First-principles data

Crystal  Symmetry  System  Theory  Remark  Result
InGaZnO₄ (amorphous, surface OH: 6.9 nm⁻²)  -  band of the symmetric C-H stretch of CH3 bonded to Si (the lower in wavenumber of 2 such; one mode per cell) at the reacting site after the step O-H* + O-SiMe2(NMe2)* → (O)2SiMe2* + HNMe2 (earlier: SiMe2(NMe2)2 binds at O-H and loses NMe2 as HNMe2), cell area 1.2 nm²  PBEsol  such values missed their lab check in r2SCAN+rVV10; one small patch, and a learned potential made the glass; the product may have lower forms  harmonic wavenumber 2918 cm^-1
wurtzite AlN  P63mc  B on Al's site next to interstitial N, charge -1, Cs symmetry, local vibrational mode: the 2nd highest of 3  HSE06 at r²SCAN's lattice  -  harmonic wavenumber 1004 cm^-1
hydroxylated (101) face of α-cristobalite SiO₂ with 4.9 OH nm⁻² present as single silanols  -  band of the O-H stretch of OH bonded to Si (one mode per cell) at the reacting site after the step O-SiMe3* + SiCl4 → O-SiCl3* + SiMe3Cl (earlier: SiMe3(NMe2) binds at O-H and loses NMe2 as HNMe2), cell area 1.6 nm²  PBEsol  such values missed their lab check in r2SCAN+rVV10; the product may have lower forms  harmonic wavenumber 3745 cm^-1
ferroelectric orthorhombic hafnium(IV) oxide  -  substitutional zirconium impurity at the hafnium site adjacent to the hydrogen interstitial, charge +1, C1 symmetry, local vibrational mode: the highest of 3, mainly a stretch of O-H  RPBE at r²SCAN's lattice  -  harmonic wavenumber 3474 cm^-1
bare Ru(0001)  -  band of the C-C stretch of CH3 bonded to C (2 modes per cell) at the reacting site after the step ZnEt* → Zn* + Et* (earlier: ZnEt2 dissociates at its bond to Et), 1.0 nm² cell  rev-vdW-DF2  such values missed their lab check in r2SCAN+rVV10; the product may have lower forms  harmonic vibrational frequency (intensity-weighted average) 949 cm^-1
hydroxylated alpha-Al₂O₃ (0001) carrying 15.3 × 10¹⁴ bridging OH/cm²  -  band of the Hf-O stretch of OH bonded to Hf (mixed with the motion of the slab's own bonds; 3 modes per cell) at the reacting site before the step O-H* + O-Hf(OH)3* → (O)2Hf(OH)2* + H2O (earlier: HfCl4 binds at O-H and loses Cl as HCl, then H2O replaces the grafted group's Cl with OH, releasing HCl (three times)), cell area 1.4 nm²  r²SCAN+rVV10  such values missed their lab check in r2SCAN+rVV10; less sure, as it couples to atoms that were held  harmonic vibrational frequency (intensity-weighted average) 592 cm^-1; harmonic wavenumber with deuterium substituted for hydrogen 553 cm^-1
bare germanium (001) surface with a 2×1 reconstruction  -  band of the symmetric P-H stretch of PH2 bonded to Ge (one mode per cell) at the reacting site after the step PH3(g) → PH2* + H* (at the two atoms of one dimer (bare Ge and bare Ge)), cell area 2.6 nm²  PBEsol  the product may have lower forms  harmonic wavenumber 2273 cm^-1
slab of Si(001) with an otherwise unterminated 2×1 surface  -  band of the twist of SiH2 bonded to two Ge (one mode per cell) at the reacting site before the step SiH2* → SiH* + H* (bridging neighbouring atoms of two dimers in one row (Ge and Ge)), cell area 2.4 nm²  rev-vdW-DF2  -  harmonic wavenumber 545 cm^-1
bixbyite scandium sesquioxide  -  substitutional zirconium impurity at the scandium site adjacent to the hydrogen interstitial, charge 0, C1 symmetry, local vibrational mode: the 2nd highest of 3  HSE06 at r²SCAN's lattice  -  harmonic mode frequency ω (80-site supercell, Brillouin zone sampled at one point) 1331 cm^-1
HfZrO4  Pc  Ta on Hf's site next to interstitial H, polar orthorhombic phase, Hf and Zr in alternate (001) planes, charge -1, C1 symmetry, local vibrational mode: the 3rd highest of 3  RPBE at r²SCAN's lattice  -  harmonic wavenumber 949 cm^-1
clean Ir(111)  -  band of the Ir-F stretch of F bonded to Ir (one mode per cell) at the reacting site after the step MoF6 → MoF5* + F*, cell area 1.0 nm²  rev-vdW-DF2  such values missed their lab check in r2SCAN+rVV10; the product may have lower forms  harmonic wavenumber 528 cm^-1
β-Si₃N₄(0001) functionalized with NH₂ at 6.0/nm² and NH at 6.0/nm²  -  band of the bend of NH bonded to two Si (mixed with the antisymmetric Si-N stretch of NH bonded to two Si; the lower in wavenumber of 2 such; one mode per cell) at the reacting site after the step Ru(chd)(CO)3 → Ru(chd)(CO)2* + CO (chd = 1,3-cyclohexadiene), cell area 1.5 nm²  rev-vdW-DF2  such values missed their lab check in r2SCAN+rVV10; the product may have lower forms  harmonic wavenumber 1128 cm^-1
In₂O₃(111) (bixbyite, hydroxylated, 3.4 bridging OH/nm²)  -  band of the In-O stretch of OH bonded to Hf and In (mixed with the symmetric In-O stretch of OH bonded to three In; one mode per cell) at the reacting site after the step O-H* + HfCl4 → O-HfCl3* + HCl, cell area 1.8 nm²  rev-vdW-DF2  such values missed their lab check in r2SCAN+rVV10; noisy force constants; the product may have lower forms; less sure, as it couples to atoms that were held  harmonic wavenumber 376 cm^-1
4H-SiC  P63mc  C on Si's site next to F on C's site, 4H polytype, charge +2, Cs symmetry, local vibrational mode: the highest of 3, mostly of atoms other than the defect's C and F, in a phonon gap  HSE06 at r²SCAN's lattice  its lab check passed, but had no case like this  harmonic wavenumber 712 cm^-1
clean Rh(111)  -  band of the symmetric C-H stretch of CH3 bonded to O (one mode per cell) at the reacting site before the step OMe* + H* → MeOH (earlier: MeOH dissociates at a bond to H), cell area 1.0 nm²  r²SCAN+rVV10  such values missed their lab check in r2SCAN+rVV10  harmonic wavenumber 2997 cm^-1; band position with Morse anharmonic correction 2866 cm^-1; harmonic wavenumber with deuterium substituted for hydrogen 2142 cm^-1
2H-tungsten(IV) sulfide  -  tungsten vacancy adjacent to the hydrogen interstitial, 2H polytype, at the measured lattice, charge -2, Cs symmetry, local vibrational mode: the highest of 3, mainly a stretch of S-H  r2SCAN  -  harmonic wavenumber 2564 cm^-1; wavenumber ν̃ in the harmonic approximation for ²H on the defect's H site 1840 cm^-1; harmonic vibrational wavenumber after ³²S → ³⁴S substitution of one S atom 1.35 Å from the H of the defect 2562 cm^-1
clean Mo(110)  -  band of the antisymmetric C-H stretch of CH3 bonded to three Mo (one mode per cell) at the reacting site before the step Me* → CH2* + H* (earlier: Me is adsorbed alone), cell area 1.1 nm²  rev-vdW-DF2  such values missed their lab check in r2SCAN+rVV10  harmonic wavenumber 2682 cm^-1
clean W(110)  -  band of the bend of CH bonded to two C and W (mixed with the C-C stretch of CH bonded to two C and W; the 7th highest in wavenumber of 7 such; 3 modes per cell) at the reacting site after the step aniline → NHPh* + H* (aniline dissociates at a bond to H), cell area 1.1 nm²  r²SCAN+rVV10  such values missed their lab check in r2SCAN+rVV10; the product may have lower forms  harmonic vibrational frequency (intensity-weighted average) 715 cm^-1
indium monophosphide  -  substitutional oxygen impurity at the phosphorus site adjacent to a phosphorus antisite on the indium site, charge +3, C3v symmetry, local vibrational mode: the 3rd highest of 5 found about its light atoms  RPBE at r²SCAN's lattice  may lie within the host's longitudinal optical band  harmonic mode frequency ω (64-site supercell, Brillouin zone sampled at one point) 355 cm^-1
hexagonal La2O3  P-3m1  F on O's site next to N on O's site, charge -2, at a 6-fold site of O and a 4-fold site of O, C1 symmetry, local vibrational mode: the only one  PBEsol at r²SCAN's lattice  its lab check passed, but had no case like this; may lie within the host's longitudinal optical band  harmonic mode frequency ω (70-site supercell, Brillouin zone sampled at one point) 565 cm^-1
gallium mononitride  -  substitutional calcium impurity at the gallium site adjacent to a substitutional silicon impurity at the gallium site, charge 0, C1 symmetry, local vibrational mode: the highest of 9, mainly a stretch of N-Si  PBEsol at r²SCAN's lattice  -  harmonic wavenumber 859 cm^-1
beta-Ga2O3  C2/m  Be on Ga's site next to interstitial Li, charge 0, at a 4-fold site of Ga, Cs symmetry, local vibrational mode: the highest of 2  RPBE at r²SCAN's lattice  its lab check passed, but had no case like this  harmonic wavenumber 993 cm^-1
Si₀.₅Ge₀.₅(100), dimers OH-terminated on Si and H-terminated on Ge, alternating sides along the row  -  loss peak (mostly the O-H stretch of OH bonded to Si) in the infrared difference spectrum (after less before, reacting groups only, field normal to the surface, 20 cm-1 line width) of the step O-H* + HfCl4 → O-HfCl3* + HCl, cell area 1.2 nm²  r²SCAN+rVV10  one random arrangement of the alloy; the product may have lower forms  harmonic wavenumber 3802 cm^-1
2H-tungsten(IV) selenide  P6₃/mmc, hexagonal  substitutional oxygen impurity at the selenium site adjacent to the selenium vacancy, 2H polytype, at the measured lattice, charge -1, Cs but nearly C3v symmetry, local vibrational mode: the 3rd highest of 3  PBEsol  -  harmonic wavenumber 474 cm^-1
α-tin(II) oxide  -  hydrogen interstitial, charge +1, C1 but nearly Cs symmetry, local vibrational mode: the highest of 3, mainly a stretch of O-H  RPBE at r²SCAN's lattice  the structure may be metastable in r2SCAN  harmonic wavenumber 3244 cm^-1
zinc telluride  -  substitutional nitrogen impurity at the tellurium site, charge -1, Td symmetry, local vibrational mode: the 2nd highest of 2, mostly of atoms other than the defect's N  r2SCAN  -  harmonic wavenumber 231 cm^-1; harmonic mode frequency ω (64-site supercell, Brillouin zone sampled at one point) 231 cm^-1